Ti₄TaFe₅ [P4/mmm], (1 1 0) surface, slab thickness = 8.3 Å by DFT (PBEsol) (remark: doubtful) → magnetic moment 0.04 μB per atom